Calculated properties

Within HSE, a C atom (bonded to 1 C at 1.34 Å and 3 Si at 1.96 to 1.99 Å; bonded to the added C; 0.2 Å into the 4H-SiC from the interface) at interstitial C (charge +1; spin moment 1 μB; 1.1 Å into the amorphous SiO2 from the interface) in a stack of SiO2 on 4H-SiC(1-100) (remark: one small model of the interface; includes a wider rearrangement of the stack; atoms move off their sites) is found to have an IAO-derived net atomic charge q(C) in the ground state of -0.80 e.